| Formula | System | Functional | Remark | Transition level above valence band of amorphous InGaZnO4 (+2/+1) [eV] |
|---|---|---|---|---|
| O vacancy decorated with 2 H near the interface of amorphous SiO$_{2}$ on amorphous InGaZnO$_{4}$ (model no. 2) | within non-crystalline InGaZnO$_{4}$, 1.3 Å from interface no. 2 | TASK | one site in one model; one charge is only metastable; the glass itself may hold the carrier; the passivant doesn't stay bonded at the defect; the same calculation in HSE06 missed its lab check | 3.40 |